Calculated properties

GGA-PBEsol gives ZnPtZr4 (space group C2/m) a formation energy from the elements of -0.46 eV atom⁻¹. HSE predicts that the (100) surface of scheelite-type CsTcO4 (space group I41/a) (9.0 Å film) has a surface energy γ of 0.19 J/m². HSE predicts that IrBr3 (space group C2/m) has a hole eff. mass (directional harmonic avg.) of 1.248 mₑ. MGGAC gives the (001) surface of RbKS (space group Pnma) (9.4 Å film) a CBM depth below vacuum of 0.48 eV. PET-OMat-S (machine-learned potential) predicts that an yttrium dopant on a tin site (Y(Sn)) in rocksalt SnSe (on 1 of 16 sublattice sites) has a substitution energy of -2.95 eV. r²SCAN gives a neutral Pt-on-Ir antisite in Sc4IrPt2Zn (space group R-3m) (32-atom cell) a mean outward relaxation of the nearest neighbours around the defect of 0.019 angstrom and a maximum atomic displacement in the host lattice of 0.024 angstrom. GGA-PBEsol gives Al6AuCuLa6Si4 (space group P-62m) a formation energy from the elements of -0.62 eV atom⁻¹. PET-OMat-S (machine-learned potential) predicts that ScNiGa2 (space group Cmcm) has a Hill shear modulus of 55.69 GPa, an E_Hill of 141.7 GPa, a ν_VRH of 0.272, a polycrystalline P-wave velocity of 5.266 km s⁻¹, a transverse wave speed c_T in a polycrystalline solid of 2.947 km s⁻¹ and a Debye temperature derived from elastic moduli of 389.7 K. LDA gives the (110) surface of BeO (space group F-43m) (10.8 Å film) a CBM depth below vacuum of 1.63 eV. When BeO (P63mc) is measured, the electron affinity is 1.5 eV. optB88-vdW predicts that In2Pd4SnSbBi2 (space group Cm) has a formation energy from the elements of -0.27 eV atom⁻¹. r²SCAN gives InMg2SbN4 (space group Pmn2_1) a calculated widest band gap in the vicinity of the Fermi level of 1.535 eV and a calculated energy separation between the highest filled and lowest empty states of 1.535 eV. r²SCAN predicts that a neutral platinum-on-silver antisite (Pt(Ag)) in Cu6AgPt (space group P4/mmm) (periodic cell with 32 atoms) has a mean outward relaxation of the nearest neighbours around the defect of -0.020 angstrom and a maximum atomic displacement in the host lattice of 0.025 angstrom. mTASK gives a (10-10) slab of SrKSb (space group P6_3/mmc) (slab thickness = 10.0 Å) an ionization potential (IP) of 3.04 eV. r2SCAN+SOC gives a neutral copper-on-arsenic antisite (Cu(As)) in CuCsAs (space group C2/m) (periodic cell with 36 atoms) a DOS within ~0.4 eV of E_F of 0.555 states/eV per atom. GGA-PBEsol predicts that InMg6Ba2 (space group C2/m) has a formation energy from the elements of -0.12 eV atom⁻¹. GGA-PBEsol gives a gallium dopant on an aluminum site (Ga(Al)) (next to 8 Al, 2 Cu and 2 Ti) in Al9CuAgTi (space group P4mm) (on 1 of 36 sublattice sites) a substitution energy of 0.03 eV.